Simulation summary

formula; space group; case; theory; EA [eV]
(1 1 1) CdO surface; Pm-3n; thickness t = 3.6 Å; r2SCAN+rVV10; 4.12